Computed values

- Ce-doped β-Ga2O3 (C2/m, 1.67% of Ga sites substituted, 6.3×10²⁰ cm⁻³), dopants: neutral and periodic, site neighbors: 6 O, lattice: undoped r2SCAN, SOC: off: TASK on r2SCAN geometries (remark: not checked against measurements; dopant states pin the Fermi level, so the carrier count is an estimate) magnetic moment per dopant 0.83 μB, magnetic moment on Ce 0.79 μB, magnetic moment on Ce's neighbors -0.04 μB
- Al-site-doped AlSb (F-43m) with 5.4×10²⁰ Sn atoms per cm³ (3.12% of that sublattice), ordered neutral dopants, r2SCAN+rVV10 lattice parameters of the pristine host, spin-orbit coupling neglected: TASK on r2SCAN geometries (remark: not checked against measurements) magnetic moment per dopant 0.85 μB, magnetic moment on Sn 0.12 μB, magnetic moment on Sn's neighbors 0.33 μB
- GaN (P63mc) at a doping level of 2.7×10²¹ cm⁻³ (6.25% substitution of Ga by Zr), neutral dopants in a periodic supercell, undoped r2SCAN lattice parameters, without SOC: TASK on r2SCAN geometries (remark: not checked against measurements; dopant states pin the Fermi level, so the carrier count is an estimate) magnetic moment per dopant 0.42 μB, magnetic moment on Zr 0.27 μB, magnetic moment on Zr's neighbors -0.05 μB
- GaAlAs2 (P-4m2) with C on 12.5% of the Ga sites (1.4×10²¹ cm⁻³), ordered alloy, periodic array of neutral dopants, at the undoped r2SCAN lattice, no spin-orbit coupling: LAK on r2SCAN geometries (remark: not checked against measurements; its carriers are neither clearly free nor bound) magnetic moment per dopant 0.74 μB, magnetic moment on C 0.10 μB, magnetic moment on C's neighbors 0.15 μB
- Si_P-doped InAlP2 (P-4m2) at 1.56% site fraction, 3.4×10²⁰ Si/cm³, ordered alloy, neutral dopants in a periodic supercell, undoped r2SCAN lattice parameters, without SOC: DFT (r2SCAN) (remark: not checked against measurements) magnetic moment per dopant 0.98 μB, magnetic moment on Si 0.13 μB, magnetic moment on Si's neighbors 0.10 μB
- rutile GeO2 (P42/mnm) doped with Nb on 2.08% of the Ge sites (7.5×10²⁰ cm⁻³), neutral dopants in a periodic supercell, undoped r2SCAN lattice parameters, without SOC: LAK on r2SCAN geometries (remark: not checked against measurements) magnetic moment per dopant 1 μB, magnetic moment on Nb 0.78 μB, magnetic moment on Nb's neighbors -0.05 μB
- 2H-MoSe2 (P63/mmc) substitutionally doped with iron to 6.7×10²⁰ cm⁻³ (4.17% of the molybdenum sites), bulk layered host, neutral dopants in periodic supercell geometry, lattice held at undoped r2SCAN+rVV10 values, site sym. mm2, w/o SOC: r2SCAN on r2SCAN+rVV10 geometries (remark: not checked against measurements; another form is close in energy, and other methods may prefer it) magnetic moment per dopant 2 μB, magnetic moment on Fe 1.87 μB, magnetic moment on Fe's neighbors -0.19 μB
- α-phase Ga2O3 (space group R-3c) with 6.25% of the Ga atoms replaced by Ce (2.6×10²¹ cm⁻³), neutral dopants in a periodic supercell, undoped r2SCAN lattice parameters, without SOC: LAK on r2SCAN geometries (remark: not checked against measurements; dopant states pin the Fermi level, so the carrier count is an estimate) magnetic moment per dopant 0.94 μB, magnetic moment on Ce 0.93 μB, magnetic moment on Ce's neighbors -0.03 μB
- Si (Fd-3m) with Cd on 0.781% of the Si sites (3.9×10²⁰ cm⁻³), periodic array of neutral dopants, at the undoped r2SCAN lattice, no spin-orbit coupling: LAK on r2SCAN geometries (remark: not checked against measurements; its carriers are neither clearly free nor bound) magnetic moment per dopant 1.97 μB, magnetic moment on Cd 0.19 μB, magnetic moment on Cd's neighbors 0.38 μB
- 2H-MoTe2 (P63/mmc) with As on 1% of the Te sites (2.6×10²⁰ cm⁻³), bulk layered crystal, periodic array of neutral dopants, at the undoped r2SCAN+rVV10 lattice, no spin-orbit coupling: LAK on r2SCAN+rVV10 geometries (remark: not checked against measurements) magnetic moment per dopant 0.69 μB, magnetic moment on As 0.06 μB, magnetic moment on As's neighbors 0.23 μB
- heavily doped InGaZnO4 (R3m) in which 1.4×10²¹ cerium atoms per cm³ replace 11.1% of the indium atoms, Ga and Zn ordered into separate layers, periodic impurities in the neutral charge state, lattice vectors from r2SCAN before doping, SOC off: TASK on r2SCAN geometries (remark: not checked against measurements; dopant states pin the Fermi level, so the carrier count is an estimate) magnetic moment per dopant 0.81 μB, magnetic moment on Ce 0.78 μB, magnetic moment on Ce's neighbors -0.05 μB
- Ga-site-doped GaP (F-43m) with 3.9×10²⁰ Ge atoms per cm³ (1.56% of that sublattice), neutral dopants in a periodic supercell, undoped r2SCAN lattice parameters, without SOC: TASK on r2SCAN geometries (remark: not checked against measurements; its carriers are neither clearly free nor bound) magnetic moment per dopant 0.12 μB, magnetic moment on Ge 0.02 μB, magnetic moment on Ge's neighbors 0.03 μB